Computed values

Langmuir–Hinshelwood step CH* + O* → C* + OH* on Pt(111); rev-vdW-DF2; stretched C-H bond length in the TS geometry (bond breaking): 1.33 Å; transition-state H–O distance for the bond being formed: 1.34 Å; absolute value of the transition-state imaginary frequency, frozen slab: 1622 1/cm; net Bader charge of the adsorbate at the transition state: -0.74 e; change in forward activation energy on including zero-point energy: -0.14 eV